First-principles data

Mercury substituting for aluminum (Hg_Al) (site 1 of 5) in TiAl3 [I4/mmm] (8.33% Hg) was studied in HSE06, where its density of states within about 0.4 eV of the Fermi level equals 0.332 states/eV per atom. Within r²SCAN, gold substituting for copper (Au_Cu) in Y2ScNiCu2Al3 [Amm2] (1 in 8) is found to have a lattice constant a of 3.689 Å, a lattice constant b of 12.43 Å, a lattice constant c of 7.100 Å, a mean distance from the doped site to its 9 nearest neighbours of 2.862 Å and a change in volume per atom of 0.599 %. Within HSE06, Sr2SbBr(001) surface [I41/amd] (10.0 Å film) is found to have a mean distance to the nearest neighbour of 3.266 Å, a distance between the film's outermost nuclei of 7.236 Å and a shortest distance between two atoms of 3.215 Å. Within r²SCAN, P substituting for O (3-fold site) in ZnMn2SnO6 [R3] (1 in 24) is found to have a net spin moment of the cell of 31 μB and a largest spin moment on one atom of 4.105 μB. Within HSE06, a neutral Si-on-Ru antisite in CaRuIrSi2 [I-4m2] (25-atom cell, from the pure elements) (remark: doubtful: it includes the strain energy of another functional's geometry) is found to have a defect formation energy of 2.52 eV. Fe6ZnGe [P4/mmm] was studied in r²SCAN, where its density of states within about 0.4 eV of the Fermi level equals 0.494 states/eV per atom, its spin polarisation near the Fermi level equals -43.24 % and its largest spin moment on one atom equals 2.655 μB. Cs2NpBr6 [Fm-3m] was studied in BEEF-vdW (remark: not the ground state), where its largest spin moment on one atom equals 3.216 μB. fergusonite GdNbO4(010) surface (5.5 Å film) was studied in PET-OMat-S (machine-learned potential), where its surface energy equals 0.91 J/m2.